{"formula": "GaN(101̄0) terminated by one NH₂ per top Ga and one H per top N, loaded with 8.1 HCl/nm²", "case": "removal of one surface atom as GaCl3(g), 0.99 nm^2 surface supercell", "xc": "RPBE//r2SCAN+rVV10", "remark": "not checked against measurements; an upper bound", "lowest-energy removal cost among the sites examined, any ligands taken off the surface [eV]": 2.01}
{"formula": "tetragonal SrTiO₃(001) surface with SrO termination, bare to begin with, plus 7.4 adsorbed HBr per nm²", "case": "removal of one surface atom as H2O(g), 1.21 nm^2 surface supercell", "xc": "HSE06//r2SCAN+rVV10", "remark": "not checked against measurements; a rebuilt layer, which a real surface needn't reach; an upper bound", "lowest-energy removal cost among the sites examined, any ligands taken off the surface [eV]": 1.06}
{"formula": "reconstructed clean β-Si₃N₄(0001) surface after adsorption of 9.3 Cl/nm²", "case": "removal of one surface atom as SiCl4(g), 1.50 nm^2 surface supercell", "xc": "r2SCAN+rVV10", "remark": "not checked against measurements; a rebuilt layer, which a real surface needn't reach; an upper bound", "lowest-energy removal cost among the sites examined, any ligands taken off the surface [eV]": 1.67}
{"formula": "bare Ru(101̄0) following fluorine adsorption, 13.1 × 10¹⁴ cm⁻² F added", "case": "removal of one surface atom as RuF5(g), 0.92 nm^2 surface supercell", "xc": "rev-vdW-DF2//r2SCAN+rVV10", "remark": "not checked against measurements; an upper bound; its electronic state is in doubt; r2SCAN+rVV10's magnetism here may be an artefact", "lowest-energy removal cost among the sites examined, any ligands taken off the surface [eV]": 5.56}
{"formula": "Cl/In₀.₅Ga₀.₅As(110) with 16.5 Cl atoms nm⁻² adsorbed on the originally clean surface", "case": "removal of one surface atom as GaCl3(g), 1.46 nm^2 surface supercell", "xc": "r2SCAN+rVV10", "remark": "not checked against measurements; a rebuilt layer, which a real surface needn't reach; an upper bound; the alloy is an ordered stand-in", "lowest-energy removal cost among the sites examined, any ligands taken off the surface [eV]": 0.84}
{"formula": "initially adsorbate-free CoSi₂(111) with an outermost Si-Co-Si trilayer, bearing 16.4 adsorbed Cl atoms per nm²", "case": "removal of one surface atom as Co(g), 1.10 nm^2 surface supercell", "xc": "r2SCAN+rVV10", "remark": "not checked against measurements; a rebuilt layer, which a real surface needn't reach; an upper bound; r2SCAN+rVV10's magnetism here may be an artefact", "lowest-energy removal cost among the sites examined, any ligands taken off the surface [eV]": 5.56}
{"formula": "bare buckled-dimer Si(100), p(2×2) cell, following HCl adsorption to 5.1 × 10¹⁴ molecules cm⁻²", "case": "removal of one surface atom as SiCl3(g), 1.18 nm^2 surface supercell", "xc": "rev-vdW-DF2//r2SCAN+rVV10", "remark": "not checked against measurements; a rebuilt layer, which a real surface needn't reach; an upper bound", "lowest-energy removal cost among the sites examined, any ligands taken off the surface [eV]": 3.15}
{"formula": "HCl-dosed-and-adsorbed Ge(100)(2×1)-H (one H atop each dimer atom, 1.6 HCl taken up per nm²)", "case": "removal of one surface atom as GeH2(g), 1.28 nm^2 surface supercell", "xc": "rev-vdW-DF2//r2SCAN+rVV10", "remark": "not checked against measurements; a rebuilt layer, which a real surface needn't reach; an upper bound", "lowest-energy removal cost among the sites examined, any ligands taken off the surface [eV]": 3.28}
{"formula": "restructured a-SiO₂ terminated by free OH after adsorption of 2.8 HF molecules per nm²", "case": "removal of one surface atom as H2O(g), 1.45 nm^2 surface supercell", "xc": "rev-vdW-DF2//r2SCAN+rVV10", "remark": "not checked against measurements; a rebuilt layer, which a real surface needn't reach; an upper bound; one patch of a glass that a learned potential made", "lowest-energy removal cost among the sites examined, any ligands taken off the surface [eV]": 0.85}
{"formula": "rearranged form of fluorinated α-Al2O3(1-102), with terminal F and bridging F, after adsorbing 4.9 HF per nm²", "case": "removal of one surface atom as AlF3(g), 1.22 nm^2 surface supercell", "xc": "RPBE//r2SCAN+rVV10", "remark": "not checked against measurements; a rebuilt layer, which a real surface needn't reach; an upper bound", "lowest-energy removal cost among the sites examined, any ligands taken off the surface [eV]": 1.70}
{"formula": "Cu₂O(111) slab with 2.4 HBr per nm² adsorbed on its originally bare surface", "case": "removal of one surface atom as H2O(g), 1.24 nm^2 surface supercell", "xc": "r2SCAN+rVV10", "remark": "not checked against measurements; a rebuilt layer, which a real surface needn't reach; an upper bound", "lowest-energy removal cost among the sites examined, any ligands taken off the surface [eV]": 1.17}
{"formula": "initially bare rutile SnO2(110), after replacing 3.1 O per nm² by 2 Br each", "case": "removal of one surface atom as SnBr4(g), 1.29 nm² cell", "xc": "HSE06//r2SCAN+rVV10", "remark": "not checked against measurements; an upper bound; sensitive to the slab's thickness", "lowest-energy removal cost among the sites examined, any ligands taken off the surface [eV]": 2.55}
{"formula": "H-passivated 4H-SiC(0001̄), one H per surface C, after H→I exchange of 6.1 atoms per nm²", "case": "removal of one surface atom as SiI4(g), 0.98 nm^2 surface supercell", "xc": "r2SCAN+rVV10", "remark": "not checked against measurements; an upper bound; on the hexagonally stacked one of this polytype's two terraces", "lowest-energy removal cost among the sites examined, any ligands taken off the surface [eV]": 4.33}
{"formula": "bare Pd(100) following chlorine adsorption, 0.8 × 10¹⁴ cm⁻² Cl added", "case": "removal of one surface atom as Pd(g), 1.21 nm^2 surface supercell", "xc": "rev-vdW-DF2//r2SCAN+rVV10", "remark": "not checked against measurements; an upper bound; its electronic state is in doubt; r2SCAN+rVV10's magnetism here may be an artefact", "lowest-energy removal cost among the sites examined, any ligands taken off the surface [eV]": 4.52}
{"formula": "TiSi₂(C54)(001), rearranged from the bare surface, at 15.3 adsorbed Br per nm²", "case": "removal of one surface atom as TiBr4(g), 1.57 nm^2 surface supercell", "xc": "r2SCAN+rVV10", "remark": "not checked against measurements; a lower structure may exist; a rebuilt layer, which a real surface needn't reach; an upper bound; r2SCAN+rVV10's magnetism here may be an artefact", "lowest-energy removal cost among the sites examined, any ligands taken off the surface [eV]": 2.58}
{"formula": "AlN(0001) with 75% of the surface Al atoms terminated by NH₂ and 25% by NH₃, after adsorption of 1.0 HCl/nm²", "case": "removal of one surface atom as NH3(g), 1.00 nm^2 surface supercell", "xc": "rev-vdW-DF2//r2SCAN+rVV10", "remark": "not checked against measurements; a rebuilt layer, which a real surface needn't reach; an upper bound; the polar slab has an unscreened field", "lowest-energy removal cost among the sites examined, any ligands taken off the surface [eV]": 1.79}
{"formula": "HCl/a-HfO₂ (coverage 7.5 nm⁻², clean starting surface)", "case": "removal of one surface atom as H2O(g), 1.20 nm^2 surface supercell", "xc": "RPBE//r2SCAN+rVV10", "remark": "not checked against measurements; a rebuilt layer, which a real surface needn't reach; an upper bound; one patch of a glass that a learned potential made", "lowest-energy removal cost among the sites examined, any ligands taken off the surface [eV]": 0.32}
{"formula": "hydroxylated MgO(111) (13.1 bridging OH/nm²) after OH → F exchange at 6.6 sites per nm²", "case": "removal of one surface atom as MgF2(g), 0.92 nm^2 surface supercell", "xc": "rev-vdW-DF2//r2SCAN+rVV10", "remark": "not checked against measurements; an upper bound", "lowest-energy removal cost among the sites examined, any ligands taken off the surface [eV]": 6.40}
{"formula": "initially clean m-WO₃(001) with an adsorbed HF density of 3.7 × 10¹⁴ cm⁻²", "case": "removal of one surface atom as WO2F2(g), 1.08 nm^2 surface supercell", "xc": "HSE06//r2SCAN+rVV10", "remark": "not checked against measurements; an upper bound", "lowest-energy removal cost among the sites examined, any ligands taken off the surface [eV]": 2.82}
{"formula": "bare Mo(211) following bromine adsorption, 16.5 × 10¹⁴ cm⁻² Br added", "case": "removal of one surface atom as MoBr4(g), 0.97 nm^2 surface supercell", "xc": "RPBE//r2SCAN+rVV10", "remark": "not checked against measurements; a rebuilt layer, which a real surface needn't reach; an upper bound; r2SCAN+rVV10's magnetism here may be an artefact", "lowest-energy removal cost among the sites examined, any ligands taken off the surface [eV]": 0.27}
{"formula": "F-modified m-ZrO₂(001) with 7.5 nm⁻² bridge-bonded F, after 2:1 F-for-O substitution of 5.6 O nm⁻²", "case": "removal of one surface atom as ZrF4(g), 1.07 nm^2 surface supercell", "xc": "RPBE//r2SCAN+rVV10", "remark": "not checked against measurements; an upper bound", "lowest-energy removal cost among the sites examined, any ligands taken off the surface [eV]": 0.13}
{"formula": "F-substituted hexagonal La₂O₃(0001), initially bare, with 1.7 O per nm² each swapped for 2 F", "case": "removal of one surface atom as LaF3(g), 1.20 nm^2 surface supercell", "xc": "r2SCAN+rVV10", "remark": "not checked against measurements; an upper bound", "lowest-energy removal cost among the sites examined, any ligands taken off the surface [eV]": 6.59}
{"formula": "initially bare (100) surface of NbN after N→O exchange of 1.3 per nm²", "case": "removal of one surface atom as NO(g), 0.78 nm^2 surface supercell", "xc": "RPBE//r2SCAN+rVV10", "remark": "not checked against measurements; a rebuilt layer, which a real surface needn't reach; an upper bound", "lowest-energy removal cost among the sites examined, any ligands taken off the surface [eV]": 6.07}
{"formula": "fluorinated anatase TiO2(001), with 4.7 terminal F per nm², after adsorbing 3.1 HF per nm²", "case": "removal of one surface atom as H2O(g), 1.28 nm² cell", "xc": "rev-vdW-DF2//r2SCAN+rVV10", "remark": "not checked against measurements; a rebuilt layer, which a real surface needn't reach; an upper bound", "lowest-energy removal cost among the sites examined, any ligands taken off the surface [eV]": 1.03}
{"formula": "initially bare rutile GeO2(110), after adsorbing 5.6 HF per nm²", "case": "removal of one surface atom as H2O(g), 1.07 nm² cell", "xc": "r2SCAN+rVV10", "remark": "not checked against measurements; an upper bound; sensitive to the slab's thickness", "lowest-energy removal cost among the sites examined, any ligands taken off the surface [eV]": 3.68}
{"formula": "bare Rh(100) following hydrogen adsorption, 0.9 × 10¹⁴ cm⁻² H added", "case": "removal of one surface atom as Rh(g), 1.15 nm^2 surface supercell", "xc": "RPBE//r2SCAN+rVV10", "remark": "not checked against measurements; an upper bound", "lowest-energy removal cost among the sites examined, any ligands taken off the surface [eV]": 5.46}
{"formula": "H-passivated Si₀.₅Ge₀.₅(100)-2×1 (1 H/dimer atom) at an added O coverage of 6.5 atoms nm⁻²", "case": "removal of one surface atom as SiH2(g), 1.23 nm^2 surface supercell", "xc": "RPBE//r2SCAN+rVV10", "remark": "not checked against measurements; a rebuilt layer, which a real surface needn't reach; an upper bound; one random arrangement of the alloy", "lowest-energy removal cost among the sites examined, any ligands taken off the surface [eV]": 3.91}
{"formula": "initially bare Ag(111), after adsorbing 3.5 F per nm²", "case": "removal of one surface atom as Ag(g), 0.86 nm² cell", "xc": "rev-vdW-DF2//r2SCAN+rVV10", "remark": "not checked against measurements; an upper bound", "lowest-energy removal cost among the sites examined, any ligands taken off the surface [eV]": 3.14}
{"formula": "diamond(111), with one H on each top C atom, after replacing 9.1 H per nm² by Cl", "case": "removal of one surface atom as CCl(g), 0.88 nm^2 surface supercell", "xc": "HSE06//r2SCAN+rVV10", "remark": "not checked against measurements; an upper bound", "lowest-energy removal cost among the sites examined, any ligands taken off the surface [eV]": 8.54}
{"formula": "bare Ir(100) following iodine adsorption, 10.2 × 10¹⁴ cm⁻² I added", "case": "removal of one surface atom as IrI3(g), 1.18 nm^2 surface supercell", "xc": "RPBE//r2SCAN+rVV10", "remark": "not checked against measurements; a rebuilt layer, which a real surface needn't reach; an upper bound", "lowest-energy removal cost among the sites examined, any ligands taken off the surface [eV]": 1.63}
{"formula": "initially bare GaAs(110), after adsorbing 11.8 F per nm²", "case": "removal of one surface atom as GaF(g), 1.35 nm² cell", "xc": "r2SCAN+rVV10", "remark": "not checked against measurements; a rebuilt layer, which a real surface needn't reach; an upper bound", "lowest-energy removal cost among the sites examined, any ligands taken off the surface [eV]": 3.79}